First-principles data

## InGaZnO4 (amorphous, surface OH: 6.9 nm⁻²), band of the Si-H stretch of SiH3 bonded to O (the highest in wavenumber of 3 such; one mode per cell) at the reacting site before the step O-SiH3* + H2O → O-SiH2(OH)* + H2 (earlier: SiH3(NiPr2) binds at O-H and loses NiPr2 as HNiPr2), computational cell 1.2 nm² in area
DFT-PBEsol results
remark: one small patch, and a learned potential made the glass
mean length of the bonds involved in the stretch: 1.496 angstrom

## corundum (Al2O3), Ta interstitial defect, charge -1, spin 1, about C1 symmetry, nucleus: Al with 4 O at 1.81 to 1.91 Å, 2.34 Å from the atom with the most spin
r2SCAN on HSE06 geometries results
remark: this charge is never the stable one; the ground state is unsure
quadrupole coupling constant C_Q(²⁷Al): -16.4 MHz
Voronoi spin population of the atom: 0.050 electrons

## wurtzite AlN in P63mc, Y on Al's site next to a vacancy of Al, charge -1, spin 1, about Cs symmetry, nucleus: Al with 4 N at 1.78 to 1.92 Å, 3.14 Å from the atom with the most spin, mean of 2 alike
hybrid DFT (HSE06) results
remark: the isotropic part lacks core polarization
isotropic component of the aluminum-27 hyperfine interaction: -3.03 MHz
²⁷Al dipolar hyperfine coupling b (A_∥ = a_iso + 2b): 0.37 MHz

## amorphous In-Zn-O with In:Zn = 2:1, O atom (of a hydroxyl; neighbours In at 2.25 Å (which has 5 O), In at 2.29 Å (6 O), In at 2.32 Å (6 O); H at 0.971 Å; 0.97 Å from the defect) at interstitial H (charge +1; as a hydroxyl; nearest metals Zn at 2.4 Å, In at 2.6 Å, Zn at 2.8 Å, In at 2.9 Å and In at 2.9 Å), spectral broadening 1 eV, measured ZnO peak used as the energy calibration standard
r2SCAN with half a core hole results
remark: such values missed their lab check; a learned potential made the glass
E_onset (O K-edge, σ = 0.25 Mb): 533.38 eV
center of mass of the O K-edge XAS spectrum between 528 and 548 eV: 539.69 eV
O K-edge NEXAFS peak position (1st of 3): 535.3 eV
energy of the 2nd of 3 maxima in the oxygen K-edge X-ray absorption spectrum: 539.0 eV
oxygen K-edge NEXAFS peak position (3rd peak out of 3): 543.8 eV

## monoclinic ZrO2 in P21/c, Al on Zr's site next to Y on Zr's site, charge -1, spin 1/2, about C1 symmetry, nucleus: Zr with 7 O at 2.03 to 2.33 Å, 3.72 Å from the atom with the most spin
DD-PBE0 on HSE06 geometries results
remark: this charge is never the stable one
e²qQ/h (⁹¹Zr): -28.5 MHz
Voronoi spin population of the atom: 0.000 electrons

## 3C-SiC in F-43m, cubic, Pb dopant on a C site, net charge: +3, number of unpaired electrons: 3
DFT-PBEsol results
remark: its small supercell probably lowers the symmetry; from a small supercell, whose images affect the defect strongly
Pb-Si bond length (4 nearest Si atoms): 2.41 angstrom
force constant k of the Pb–Si stretch (4 nearest Si atoms): 11.7 eV/Å²

## the aqueous cleavage of the Si-Si bond of SiH2-Si on an edge of a ten-atom cage cut from silicon and capped with H, as on a (100) face (a cluster model of silicon) by NH2O⁻, 3 further explicit waters, etchant at 1 mol/L, associative path
LC-ωPBE-D3(BJ)/SMD//B3LYP-D4 results
remark: this method missed its lab check; the change with temperature is unreliable
log10 of the per-bond transition state theory rate in s⁻¹ at 80 °C in 1 M etchant: 0.9

## the aqueous cleavage of the Si-N bond of Si(OH)3-NH2 (a cluster model of silicon nitride) by F⁻ with NH4⁺, 3 further explicit waters, etchant at 1 mol/L, its parts already together, a second alternative to the lowest path found, associative path
LC-ωPBE-D3(BJ)/SMD//B3LYP-D4 results
remark: this method missed its lab check; ωB97M-V's Si-N barriers are far below those from measured etch rates
Δ‡G at 25 °C (greatest increase from the reactants or any preceding local minimum): 44.5 kJ/mol

## amorphous form of Ga2O3, Ga atom (bonded to 4 O and 1 H; to 5 O without the defect; 1.74 Å from the defect) at an O vacancy holding two H (charge 0; as two H on metals; the missing O was bonded to 3 Ga; nearest metals Ga at 1.6 Å, Ga at 2.0 Å, Ga at 2.1 Å, Ga at 3.0 Å and Ga at 3.6 Å)
LAK on r2SCAN geometries results
remark: such values missed their lab check; a learned potential made the glass
C_Q (e²qQ/h) of ⁷¹Ga: -8.5 MHz

## missing O atom with H added, near the boundary of amorphous HfO2 on amorphous Al2O3, 5.0 angstroms inside the Al2O3 (amorphous) from interface 1
TASK results
remark: one site in one model; one charge is only metastable; the glass itself may hold the carrier; the passivant doesn't stay bonded at the defect; the same calculation in HSE06 missed its lab check
Fermi level above the amorphous HfO2 VBM at which charge states +2 and +1 have equal formation energy: -0.32 eV

## atomic P on the Si-terminated hexagonal MoSi2(10-11) surface, lowest-energy site at a coverage of 1.4 P/nm²
rev-vdW-DF2 results
remark: this method missed its lab check on pure metals
energy of adsorption per phosphorus atom from PH3 gas with 3/2 H2 gas given off (negative for an exothermic process): -1.38 eV

## monoclinic HfO2, Nb dopant on a Hf site next to an O monovacancy, charge -2, spin 1/2, on the O site with 4 Hf at a mean 2.20 Å, about C1 symmetry, nucleus: Hf with 7 O at 2.04 to 2.28 Å, 3.45 Å from the atom with the most spin
PBEsol on HSE06 geometries results
Voronoi spin population of the atom: 0.003 electrons

## interstitial O near the interface of Al2O3 on GaN(0001), 2.2 Å into the GaN from interface 1, the Ga face, (0001), of GaN against Al2O3, bonded to 4 Ga at charge +2, bonded to 3 Ga at charge -2, Fermi level at the VBM of GaN, against O2 molecules
HISS results
remark: one site in one model; not checked against measurements
ΔH_f (q = 0): 1.17 eV
ΔH_f (q = -1): 5.05 eV

## the reaction HCOOH* → HCOO* + H* on Ru(10-15) precovered with 8.9 CO per nm², 1.35 nm² cell
RPBE//rev-vdW-DF2 results
remark: the layer rearranges into a higher form than its reference, and a lower one may exist; the search may have missed a lower arrangement of the layer; the reactant is unbound in this method, so this means little
E_a from the adsorbed reactant: 0.72 eV

## anatase TiO2(001) with a terminal hydroxyl coverage of 4.7 OH/nm², reaction O-H* + (O)2Ti(NMe2)2* → (O)3Ti(NMe2)* + HNMe2 (later ligand exchange; following O-H* + Ti(NMe2)4 → O-Ti(NMe2)3* + HNMe2 and then O-H* + O-Ti(NMe2)3* → (O)2Ti(NMe2)2* + HNMe2; the grafted Ti is bonded to two O of the surface), slab model with a 1.28 nm² lateral cell
RPBE//r2SCAN+rVV10 results
remark: not checked against measurements; other bonds change too; the proton has already passed before the step; the starting fragment isn't quite the equation's
ΔE_rxn (separated products): 0.22 eV
ΔE(ads. products), pre-desorption reaction energy: -0.33 eV
ΔE_des of the gaseous product: 0.55 eV

## α-quartz SiO2(0001) with 9.7 geminal silanols per nm², after adding 5.6 HCl per nm², one impact of a neutral 25 eV Ar atom, incident along the normal, aimed at a point 0.1 Å from the highest Si atom, on a line that passes 1.22 Å from Cl 0.6 Å above the top and 0.10 Å from Si 1.1 Å below the top, slab at 0 K, at the moment of the greatest force on the projectile
RPBE on r2SCAN geometries results
remark: not checked against measurements; one trajectory, not a mean
potential energy relative to the slab at rest and the projectile at infinity: 7.79 eV

## (2×1)-reconstructed Ge(100) surface with each dimer capped by one SH and one H and all SH on the same side of the row, band of the S-H stretch of weakly hydrogen-bonded SH bonded to Ge (mixed with the S-H stretch of SH bonded to Ge; one mode per cell) at the reacting site before the step S-H* + Hf(NMe2)4 → S-Hf(NMe2)3* + HNMe2, computational cell 1.3 nm² in area
r2SCAN+rVV10 results
remark: not checked against measurements
IR intensity per cell with the field normal to the surface: 0.5 km/mol

## β-Si3N4(0001) with 6.0 Cl and 6.0 NH per nm², etch step (*N)2(*NH)SiCl + HF(g) + HF(g) → (*N)2SiClF + *NH2 + HF(g) (HF breaking the Si-N back bond (to *NH), with a second HF as the proton's relay), 1.50 nm² cell
transition-state theory on HSE06-D3(BJ)//r2SCAN+rVV10 with a CCSD(T) cluster correction results
remark: r2SCAN+rVV10 missed its lab check on barriers; a higher saddle may lie on the way; the path runs on past a lower adduct; the products lie above the transition state; this method's largest rise lies between other states
log10 k (k in s⁻¹, reaction from the adsorbed state, 25 °C): -18.8
log10 k (k in s⁻¹, reaction from the adsorbed state, 250 °C): -5.7
log10 k (k in s⁻¹, reaction from the adsorbed state, 600 °C): 1.2

## bare Ir(111) surface, band of the skeletal bend at N bonded to two C and two Ir (mixed with the skeletal bend at Ir bonded to 9 Ir and N; the 3rd highest in wavenumber of 3 such; one mode per cell) at the reacting site before the step SiMe3* → SiMe2* + Me* (earlier: SiMe3(NMe2) dissociates at its bond to NMe2), computational cell 1.0 nm² in area
DFT-PBEsol results
remark: not checked against measurements
IR intensity per cell with the field normal to the surface: 0.0 km/mol

## a Si dangling bond (backed by two O and one Si) with added Cl near the interface of SiO2 on Si(111), 1.4 Å into the amorphous SiO2 from interface 1
HISS results
remark: one site in one model; the site was built around H, so may be tight; a lower structure may be missing; not checked against measurements
passivation reaction energy ΔE_r (products minus reactants, Cl2 molecules as the atom reservoir, E_F at mid-gap of Si): -3.31 eV
energy change on passivation by HCl, giving off 1/2 H2, with the Fermi level at the centre of the silicon band gap (negative if energy is released): -2.29 eV

## Ti-doped antipolar orthorhombic Pbca ZrO2 with 12.5% of the cation sites occupied by Ti, polar-phase (001) in-plane lattice, ε_∥ = 0%, this phase in its lowest-energy epitaxial orientation, single quasirandom Zr28Ti4O64 supercell
DFT (r2SCAN) results
remark: not checked against measurements
shortest pseudocubic lattice parameter: 4.988 angstrom
second-longest pseudocubic lattice parameter: 5.030 angstrom
longest pseudocubic lattice parameter: 5.295 angstrom

## adatom of N on free-standing monolayer ZrNCl (β)
r2SCAN+rVV10 results
remark: the same atoms are lower as another defect; not checked against measurements
E^f[D^0] with N2(g) as the reservoir: 4.88 eV

## rutile TiO2 with 1 Nd_Ti and 1 H_i per 16-f.u. cell, stress-free P1 phase, most stable arrangement tested, ideal rutile frame with a ≤ b, single-domain state at fixed strain and 0 K
DFT-PBEsol results
remark: the same calculation in r2SCAN+rVV10 missed its lab check; the rutile cell is partly reconstructed; the rutile cell can't hold a distortion that may lower it; the cell is polar, so this may be a frozen ferroelectric's response; undoped rutile TiO2 comes out much too soft
mean static dielectric constant ε_0: 184
static dielectric constant ε_0 in the a direction: 126
ε_b(0): 160
c-axis static dielectric constant: 267

## Si3Ge in the P-4m2 structure with 6.25% substitution of Ge by Zn (7.5×10²⁰ cm⁻³), long-range-ordered alloy, regularly spaced neutral dopants, constrained to the pristine r2SCAN cell
DFT (r2SCAN) results
remark: the same calculation in HSE06 missed its lab check
change in m_opt with SOC relative to without SOC (undoped host, RBA, matched hole density): 2 %